DFT results

GGA-PBEsol run on Sn3Ge2 (Imm2) finished: calculated E_gap = 0.00 eV
HSE run on ZrSnPtS6 (Cm) finished: calculated E_gap = 1.95 eV
MS-PBEl run on diindium pentatelluride(II), isolated sheet, 1 monolayer finished: calculated E_gap = 1.23 eV
PBEsol+DMFT run on TiNi₈ (100) (I4/mmm, #139), film thickness 3.7 Å finished: calculated E_gap = 0.00 eV
HSE03 run on Ta₈Nb₅ (P1̄, #2) finished: calculated E_gap = 0.00 eV
TASK run on Hf₃VSe₆Te₂ (Pm, #6), isolated sheet, 2L finished: calculated E_gap = 0.00 eV
HSE run on SrCaMgP₂, (110) thin film, thickness ≈ 8 Å, indices referred to the ordered cell, Cd substituted for the outermost Ca finished: calculated E_gap = 1.58 eV
HSEsol run on CsMgTlTe₂ (010) (C2/m, #12), film thickness 4.7 Å finished: calculated E_gap = 2.82 eV
HSE run on SrSeO3 (Pnma), (100) surface, 18.7 Å film finished: calculated E_gap = 5.24 eV
HSEsol run on MgNbCo₂, (110) thin film, ≈11 Å thick, Mg → Ga substitution at the outermost Mg sites finished: calculated E_gap = 0.00 eV
LDA run on TiNb₂Mo (110) (Fm3̄m, #225), film thickness 9.1 Å finished: calculated E_gap = 0.00 eV
GGA-PBEsol run on In₂V₂O₇ (110) (C2/m, #12), film thickness 10.3 Å finished: calculated E_gap = 0.59 eV
PBEsol+D3(BJ) run on MgLa₂SiO₆ (100) (I4/m, #87), film thickness 10.7 Å finished: calculated E_gap = 3.56 eV
HSE run on PdPtSb2 (P-3m1), (10-10) surface, 7.1 Å film finished: calculated E_gap = 0.00 eV
HSE run on BaZn2 (Imma) finished: calculated E_gap = 0.00 eV
HSE06@PBE run on GeSiO₄ (001) (P2₁/c, #14), film thickness 9.4 Å finished: calculated E_gap = 4.57 eV